{"compound": "glassy InGaZnO4", "system": "In atom (bonded to 5 O; 2.71 Å from the defect) at an O vacancy holding two H (charge +2; as one H on metal and a hydroxyl; the missing O was bonded to 2 In, 1 Ga and 1 Zn; nearest metals Ga at 2.0 Å, In at 2.2 Å, Zn at 2.5 Å, In at 2.5 Å and Zn at 3.2 Å)", "method": "r²SCAN", "remark": "not checked against measurements; a learned potential made the glass; without the cell's charged background, about 0.2 eV higher per unit of positive charge; with the core hole its sign may differ", "In 1s BE shift (initial state only) vs. mean In BE of the defect-free film [eV]": 0.41, "initial-state In 1s core-level binding energy shift relative to the same atom in the defect-free structure [eV]": 0.41}